DFT results

rev-vdW-DF2 predicts that an ordered monolayer of the alkene C8H7F9 (Si-H* + R-CH=CH2 → Si-CH2CH2R*, R = 1H,1H,2H,2H-perfluorohexyl) on Si(100)-(2×1), with one H on each dimer atom (2.26 molecules per nm², 2 per cell) (remark: this kind of calculation missed its lab check) has a molecular layer thickness, taken as the vertical distance from the uncoated surface's top atom to the layer's top atom, H not counted of 7.3 angstrom.

rev-vdW-DF2 predicts that an ordered monolayer of the silanetriol C11H26O3Si (O-H* + R-Si(OH)3 → O-Si(OH)2R* + H2O, R = undecyl) on α-SiO2(0001) (quartz) bearing 9.7 geminal Si-OH groups per nm² (3.25 molecules per nm², 2 per cell) (remark: this kind of calculation missed its lab check; the silanes aren't cross-linked; includes a rearrangement of the surface) has a molecular layer thickness, taken as the vertical distance from the uncoated surface's top atom to the layer's top atom, H not counted of 10.5 angstrom.